Calculated properties

r²SCAN predicts that the (112̄0) PdNi surface in P3m1 (5.3 Å slab) has a work function of 4.69 eV.
HSE06 gives the (100) surface of PdFeOTe in P4/nmm (7.7 Å film) (remark: doubtful) a work function of 4.78 eV.
SOGGA gives the (1 0 1) ZrTa₂Si₂ surface in P4/mbm (9.3 Å slab) a work function of 3.84 eV.
MS-PBEl predicts that the (11-20) surface of HgP2 in Cm (8.3 Å film) (remark: doubtful) has a work function of 4.63 eV.
PBEsol gives a (100) film of LaZn2GaAl (about 10 Å thick ({100} on the underlying tetragonal axes), with Pb for the outermost Al) a work function of 3.89 eV.
HISS gives the (1 1 0) Mn₂IrSi surface in F4̄3m (6.1 Å slab) (remark: doubtful) a work function of 4.72 eV.
HISS predicts that the (1 0 1) Ti₂Ag surface in I4/mmm (5.6 Å slab) has a work function of 3.38 eV.
HSE03 predicts that the (110) surface of Ti4IrCu in P4/mmm (4.2 Å film) has a work function of 4.17 eV.
HSE12s gives the (311) surface of VRh3 in Pm-3m (5.7 Å film) a work function of 4.31 eV.
rev-vdW-DF2 predicts that the (010) surface of La2PdGe2 in C2/m (8.8 Å film) has a work function of 3.26 eV.
vdW-DF predicts that the (1 1 0) Rh₅CoAl₄ surface in P4/mmm (8.3 Å slab) has a work function of 4.61 eV.
WC predicts that the (0 1 0) Pd₁₃Si₂ surface in P1̄ (12.0 Å slab) has a work function of 4.75 eV.